Task: estimate the r²SCAN+rVV10 result for the reaction SiHCl3(g) → SiCl3* + H* (dissociative adsorption) at the two atoms of the upper terrace's last dimer (bare Si and bare Si) on bare Si(001)-(2×1) surface with rebonded SB steps (4.73 nm² cell) (remark: the steps were kept buckled, though a level form with spins is lower in some methods).
Answer: zero-point correction to E$_{a}$ from the adsorbed state -0.03 eV, ZPE contribution to the saddle-point energy relative to the separated reactants -0.02 eV, ZPE contribution to the adsorption energy of the precursor state before reaction 0.01 eV and ΔZPE of reaction (separated reactants → product) 0.02 eV

Q: What does r²SCAN+rVV10 give for the reaction O-H* + WF6 → O-WF5* + HF (first ligand exchange) on a-SiO$_{2}$ surface with an areal OH density of 4.1 × 10¹⁴ cm⁻² (1.45 nm² cell) (remark: one patch of a glass that a learned potential made)?
A: The ΔE$_{ZPE}$ for the forward barrier from the adsorbed state is -0.01 eV, the ΔE$_{ZPE}$ of the TS, referenced to infinitely separated reactants is -0.01 eV, the zero-point vibrational energy (ZPVE) correction to the adsorption energy prior to reaction is 0.00 eV and the reaction zero-point energy change ΔZPE (infinitely separated reactants to infinitely separated products) is -0.10 eV.

Q: What does r²SCAN+rVV10 give for the reaction H* + H* → H2(g) (recombinative desorption) at the two atoms of one dimer (Si-H and Si-H) on otherwise clean Si(001)-2×1 with one Ge atom substituted at the nearest equivalent top-layer site that is not bonded to the site (2.36 nm² cell)?
A: The ZPE contribution to the activation energy is -0.10 eV and the zero-point energy correction to the reaction energy to the separated products is -0.16 eV.